Computed values

monoclinic CuInW2O8 (space group P2) was studied in PBE+U, where its theoretical band gap equals 1.04 eV. Experimentally, HfTiO4 (orthorhombic, Pbcn) has an optical gap of 3.42 eV (film, annealed, indirect allowed transition, XPS Hf:Ti 0.38:0.62, optical absorption). Within RPBE, HfTiO4 (space group Pmn21) (+1.5% uniaxial strain along [010]) is found to have a theoretical band gap of 3.45 eV.